Calculations on the mean spectrum of 8 random O atoms in InGaZnO4 (amorphous) (defect-free, quenched sample 8, 1 eV broadening, energy scale calibrated to ZnO's measured peak) with r2SCAN with a full core hole (remark: not checked against measurements; a learned potential made the glass) yield a peak cross-section of the O K-edge absorption (the only peak) of 0.93 Mb.